Calculated properties

Formula; Functional; Remark; Activation energy for migration of the Al–vacancy pair on Mo sites [eV]
Al diffusion in the Mo bulk; GGA-PBEsol; the same calculation in r2SCAN missed its lab check; 1.38